With r2SCAN+rVV10, we obtain for rhombohedral ZnSnF6(01-12) covered by cubic HfO2(110) a work of separation of 1.28 J/m², a shortest distance across of 1.86 Å and an interface dipole of -2.38 eV.